DFT results

| Formula | Case | Theory | Si-F distance at the transition state (a bond that the reaction forms) [Å] | Si-H distance at the transition state (a bond that the reaction forms) [Å] | F-H distance at the transition state (a bond that the reaction breaks) [Å] | Si-Si distance at the transition state (a bond that the reaction breaks) [Å] | Lower bound on the transition state's imaginary frequency [cm-1] |
|---|---|---|---|---|---|---|---|
| fluorine-passivated Si(100)-2×1 surface with one fluorine atom on each dimer atom | etch step (*Si)2(*SiF)SiF + HF(g) → (*Si)(*SiF)SiF2 + *SiH (HF breaking the Si-Si back bond; biaxially strained by -2%), computational cell spanning 1.14 nm² in the surface plane | r2SCAN+rVV10 | 1.88 | 1.94 | 1.06 | 2.73 | 521 |